Calculated properties

GGA-PBEsol gives the (11-20) surface plane of PbSnSe2 (No. 166) (film 4.3 angstroms in thickness) an electron affinity χ of 3.5 eV.
GGA-PBEsol predicts that the (010) surface of orthorhombic MgSiN2 (Pna21) (6.5 Å film) has an electron affinity χ of 2.8 eV.
r²SCAN predicts that the (11-20) surface plane of In4GaP5 (No. 160) (film 6.2 angstroms in thickness) has an electron affinity χ of 4.5 eV.
PBE+D3 gives the (100) surface of Ga2Al3P2As3 (Imm2) (4.0 Å film) an electron affinity χ of 3.4 eV.